WCo₂Ge₃ in P4̄m2 by SCAN (remark: doubtful: it includes the strain energy of another functional's geometry) => E_form -0.14 eV/atom
GdSH in P4/nmm by r2SCAN (remark: doubtful: the gap is so narrow that the bands may be crossed or inverted) => theoretical band-gap energy 0.14 eV
antiperovskite SnCa₃O, (110) in-plane biaxial strain of +0.75% by PBE0 => theoretical minimum direct band gap 1.087 eV
C₅H₆N₂O₅ in P1̄ by evGW@r2SCAN => theoretical minimum direct band gap 6.045 eV